First-principles data

PuPd (Pnma, #62) | PBEsol | net magnetic moment μ 2.79 μ_B/atom
ScFeAl2 (Cmcm), spins ferromagnetic | PBEsol | net magnetic moment μ 0.00 μ_B/atom